Computed values

At the RPBE//rev-vdW-DF2 level, the loss of one N atom from adsorbed N₂O to the Ru(0001) surface, leaving NO* and N* shows an intrinsic activation energy of the surface step, from the adsorbed reactant of 0.05 eV and a transition-state level on the energy profile, with the gas-phase reactant as zero of -0.15 eV. At the DD-PBE0 level, interstitial oxygen in amorphous indium gallium oxide (In:Ga = 1:5) (at a site where it rests at charge 0 as a peroxide ion, with O bonded to Ga at 1.88 Å, Ga at 1.96 Å, and O bonded to Ga at 1.87 Å) (remark: a learned potential made the glass; not checked against measurements, and a related check on crystals missed; one site in one model) shows a (0/2−) charge transition level below the CBM of 1.68 eV and a (0/2−) charge transition level above the VBM of 2.30 eV. At the HSE06 level, Au on Si's site in 4H-SiC (space group P63mc) (on the hexagonal site of Si, net spin 2 μB at charge -1 and 1 μB at charge -2) (remark: such barriers missed their lab check, and real ones can be far lower) shows a Marcus barrier for conduction-band electron capture by the -1 charge state of 0.53 eV. At the r²SCAN level, Ti at the Σ13 (431)[-111] symmetric tilt grain boundary in bcc Mo (most stable site, one solute atom per 1.01 nm²) shows a shortest Ti–Mo interatomic distance involving the solute of 2.72 Å, a QTAIM charge of the Ti solute of 1.24 e, a Hirshfeld spin moment of the Ti solute of 0.00 μB and a V_Voronoi of the Ti solute of 18.1 Å3. At the HISS level, Os substituting for Si in alpha-quartz silica (net spin 3 μB at charge -1 and 2 μB at charge -2, in a metastable form at charge -2) (remark: such barriers missed their lab check, and real ones can be far lower) shows a classical e⁻ capture barrier (CCD curve crossing, q_initial = -1) of 0.02 eV and a Marcus barrier for conduction-band electron capture by the -1 charge state of 0.02 eV. At the rev-vdW-DF2 level, the band of the bend of NH bonded to two Si (the highest in wavenumber of 4 such; one mode per cell) at the reacting site before the step N-HfCl3* + NH3 → N-HfCl2(NH2)* + HCl (earlier: HfCl4 binds at N-H and loses Cl as HCl) on β-Si3N4(0001) with 6.0 NH2 and 6.0 NH per nm² (1.5 nm² cell) (remark: such values missed their lab check in r2SCAN+rVV10) shows a ν̃_harm of 1187 cm-1. According to r2SCAN + Landauer transport, interstitial O at the (112)[1-10] symmetric tilt grain boundary in C11b MoSi2 (4.89 solute atoms per nm²) (remark: this method missed its lab check on pure metals' clean boundaries; may not be converged; sensitive to the cell, as the crystal has few channels) has a solute-induced increase in specific grain boundary resistance of -6 fΩ m², an area-specific resistance of 8.83 fΩ m², a 1 − T̄ (T̄ = mean electron transmission probability) of 53.5 % and an area-normalised Landauer conductance, G/A of 0.06056 ×10¹⁵ S/m². According to scalar-relativistic CCSD(T), a pair of neutral O and Ca atoms in vacuum (lowest electronic state found, spin-unrestricted) (remark: unlike r2SCAN's) has a number of unpaired electrons (n_α − n_β) at r = 0.4 Å of 2 and a number of unpaired electrons (n_α − n_β) at r = 0.45 Å of 2.